{"formula": "bilayer of α-In2Se3-type In2S3 (fourfold side up) on α-In2Se3-type In2S3 (fourfold side down) in AbBcA AcBbA stacking", "case": "at +2% biaxial strain, sites lettered from the bottom, anions in capitals", "xc": "DFT (LDA)", "remark": "not checked against measurements", "total energy relative to the AbBcA BaCcB stacking [meV per unit cell]": 99.90, "interlayer separation measured between the facing planes of atoms [angstrom]": 3.665}
{"formula": "interstitial H in amorphous In-Ga-Sn-Zn oxide (In:Ga:Sn:Zn = 2:1:1:2)", "case": "145-atom sample no. 1", "xc": "hybrid DFT (HSE06)", "remark": "a learned potential made the glass; not checked against measurements; the RPA puts such levels lower in energy", "(+1/-1) CTL below the CBM (minimum-energy site for each charge, hydridic H only at -1) [eV]": -1.21, "E_C − ε(+1/-1) with each charge state at its lowest-energy site [eV]": -0.88}
{"formula": "m-ZrO2", "case": "F–Hf complex (F_O–Hf_Zr), charge 0, spin 1/2, on the O site with 3 Zr at a mean 2.09 Å, about C1 symmetry, nucleus: Hf with 6 O at 2.04 to 2.24 Å and 1 F at 2.12 Å, part of the defect, 4.18 Å from the atom with the most spin", "xc": "r²SCAN on HSE06 geometries", "remark": "hardly checked against measurements for such a metal; the isotropic part lacks core polarization", "¹⁷⁷Hf Fermi contact hyperfine interaction [MHz]": -0.94, "¹⁷⁷Hf anisotropic hyperfine parameter b (A∥ = a + 2b) [MHz]": -0.07}
{"formula": "cristobalite-like GeSe2", "sg": "I-42d", "case": "Ca on Ge's site", "xc": "G0W0@r²SCAN + r²SCAN+rVV10 relaxation energies", "remark": "not converged with the cell's size; not checked against measurements", "ε(-2/0) − E_v [eV]": 1.35}
{"formula": "the gas-phase oxidative addition MoHCp(CO)2 + SiH2Cl2 → MoH2(SiHCl2)Cp(CO)2", "xc": "ωB97M-V//ωB97X-D3(BJ)", "remark": "this method missed its lab check on transition metals' reaction enthalpies; the bond is only partly broken in the product", "enthalpy of reaction at 298 K [kJ/mol]": -165.7, "Gibbs free energy of reaction at 100 °C and 1 bar [kJ/mol]": -95.2, "Gibbs free energy of reaction at 200 °C and 1 bar [kJ/mol]": -75.9, "Gibbs free energy of reaction at 300 °C and 1 bar [kJ/mol]": -56.7, "Gibbs free energy of reaction at 400 °C and 1 bar [kJ/mol]": -37.6}
{"formula": "ZrHfO4", "sg": "Pc", "case": "La–Ti complex (La_Hf–Ti_Hf), polar orthorhombic phase, Hf and Zr in alternate (001) planes, charge 0, spin 1/2, about C1 symmetry, nucleus: Zr with 7 O at 2.03 to 2.29 Å, 2.26 Å from the atom with the most spin", "xc": "r²SCAN on HSE06 geometries", "remark": "not checked against measurements; a lower, rearranged state exists", "e²qQ/h (⁹¹Zr) [MHz]": -30.9}
{"formula": "GaN", "case": "Li–vacancy complex (Li_Ga–Va_N), charge +1, atom: Li with 3 N at 1.93 to 1.94 Å, part of the defect", "xc": "r²SCAN ΔSCF", "remark": "such values missed their lab check, which had only other elements", "Li 1s core-level binding energy shift relative to substitutional Li on the Ga site in charge state -2 [eV]": 1.62, "initial-state contribution to the Li 1s core-level shift relative to substitutional Li on the Ga site in charge state -2 [eV]": 1.60, "final-state component of the Li 1s CLS (vs. Li_Ga with q = -2) [eV]": 0.02}
{"formula": "CoCp(CO)2 adsorbed on Si-terminated CoSi2(111) precovered with 5.4 CH3 per nm²", "case": "1.49 nm² cell", "xc": "rev-vdW-DF2", "remark": "the surface itself rearranges", "net adsorbate charge (Bader partitioning of the electron density) [e]": -1.41, "ΔWF on adsorption [eV]": -0.23, "highest harmonic vibrational frequency of the adsorbate [1/cm]": 3143}